β-Y<sub>2</sub>NCl<sub>3</sub> (C2/m), +2.4% [010] uniaxial strain by revTPSS -> calculated E<sub>g</sub> 1.99 eV
SrRuCoO6 (P-31m) by DFT (PBEsol) -> net magnetic moment μ 0.20 μB per atom